First-principles data

In3Te4 (C2/m)
functional: r2SCAN+rVV10
resistivity times mean free path along worst axis: 121 ×10⁻¹⁶ Ω m²

Pd3Li2P (#166)
functional: r2SCAN
resistivity times mean free path along worst axis: 17.3 ×10⁻¹⁶ Ω m²

ZnSr2Ge3 (#69)
functional: r2SCAN
resistivity times mean free path along worst axis: 67.7 ×10⁻¹⁶ Ω m²

NiSrGeN (#129)
functional: r2SCAN
resistivity times mean free path along worst axis: 38.8 ×10⁻¹⁶ Ω m²

Ga5Pt3Sr2 (#72)
functional: r2SCAN
resistivity times mean free path along worst axis: 38.9 ×10⁻¹⁶ Ω m²

PtLa3 (#62)
functional: r2SCAN
resistivity times mean free path along worst axis: 33.4 ×10⁻¹⁶ Ω m²

Zn5RuTi6 (#65)
functional: r2SCAN
resistivity times mean free path along worst axis: 106 ×10⁻¹⁶ Ω m²

ZnRu5Y2B2 (#127)
functional: r2SCAN
resistivity times mean free path along worst axis: 21.5 ×10⁻¹⁶ Ω m²

Li3Sn2 (P21/m)
functional: r2SCAN
resistivity times mean free path along worst axis: 100 ×10⁻¹⁶ Ω m²

Ni17Y2 (#166)
functional: r2SCAN
resistivity times mean free path along worst axis: 14.9 ×10⁻¹⁶ Ω m²
spin polarisation of current: 51 %

CoZrSc (#36)
functional: r2SCAN
resistivity times mean free path along worst axis: 25.3 ×10⁻¹⁶ Ω m²

RhSe4 (P21/c)
functional: r2SCAN+rVV10
resistivity times mean free path along worst axis: 126 ×10⁻¹⁶ Ω m²